Simulation summary

Crystal, Symmetry, Theory, Calculated lowest direct bandgap [eV]
orthorhombic B5N2P2As, No. 44, HSE06, 1.653